We ran r2SCAN+U on Pb2Fe5O9 (Cm) and found that its calculated density is 6.07 g/cm^3.

When tetragonal rubidium hexaiodoplatinate (P4/mnc) is calculated with r2SCAN+rVV10, the calculated density is 5.40 g/cm^3, the E_hull (compound itself excluded from the hull) is -58 meV/atom and the cohesive energy (E_coh) is 2.74 eV per atom.

When Pm3Y2S4 (P-3m1) is calculated with r2SCAN+rVV10, the calculated density is 5.68 g/cm^3, the E_hull (compound itself excluded from the hull) is 11 meV/atom and the N(EF) is 0.45 per eV per atom.

We ran DFT (PBEsol) on rhombohedral Bi2HgF8 (R-3m) and found that its calculated density is 8.73 g/cm^3.

We ran r2SCAN meta-GGA on Sm3MnFe2O9 (P1) and found that its calculated density is 7.31 g/cm^3, its E_hull (compound itself excluded from the hull) is 27 meV/atom and its N(EF) is 0.15 per eV per atom.

When orthorhombic cesium tribromide (Pnma) is calculated with r2SCAN+rVV10, the calculated density is 4.08 g/cm^3, the E_hull (compound itself excluded from the hull) is -14 meV/atom and the cohesive energy (E_coh) is 2.41 eV per atom.

We ran DFT (PBE) on tetragonal TiTaNb (I4mm) and found that its calculated density is 9.98 g/cm^3, its E_hull (compound itself excluded from the hull) is 56 meV/atom, its cohesive energy (E_coh) is 6.75 eV per atom and its N(EF) is 2.02 per eV per atom.

When cubic K2LiLuF6 (Fm-3m) is calculated with r2SCAN meta-GGA, the calculated density is 4.34 g/cm^3, the E_hull (compound itself excluded from the hull) is 36 meV/atom and the cohesive energy (E_coh) is 4.88 eV per atom.

We ran r2SCAN+U+rVV10 on FeMoCl6 (P2) and found that its calculated density is 3.40 g/cm^3.

We ran r2SCAN meta-GGA on Ag2HfCl4F2 (Fmmm) and found that its calculated density is 4.11 g/cm^3, its E_hull (compound itself excluded from the hull) is 96 meV/atom and its cohesive energy (E_coh) is 4.03 eV per atom.

We ran r2SCAN meta-GGA on cubic MoSI (F-43m) and found that its calculated density is 5.90 g/cm^3, its E_hull (compound itself excluded from the hull) is -3 meV/atom and its cohesive energy (E_coh) is 4.01 eV per atom.

We ran r2SCAN+rVV10 on triclinic CsFeSbBr6 (P-1) and found that its calculated density is 4.29 g/cm^3, its E_hull (compound itself excluded from the hull) is 47 meV/atom and its cohesive energy (E_coh) is 2.92 eV per atom.

As measured, FeS (NiAs type, P63/mmc) has a cohesive energy of 4.14 eV per atom. As measured, FeS (phase not stated) has a density of 4740 kg/m³ (293 K). We ran r2SCAN+rVV10 on MnP-type iron(II) sulfide and found that its calculated density is 5.05 g/cm^3, its E_hull (compound itself excluded from the hull) is 29 meV/atom, its cohesive energy (E_coh) is 4.50 eV per atom and its N(EF) is 0.17 per eV per atom.

We ran DFT (PBEsol) on ZrVCo (Pnma) and found that its calculated density is 7.39 g/cm^3 and its N(EF) is 0.89 per eV per atom.

We ran r2SCAN+U on hexagonal BaFe4O7 (P63/m) and found that its calculated density is 4.91 g/cm^3 and its E_hull (compound itself excluded from the hull) is -23 meV/atom.

We ran r2SCAN+rVV10 on KPrI6 (P2/m) and found that its calculated density is 4.34 g/cm^3.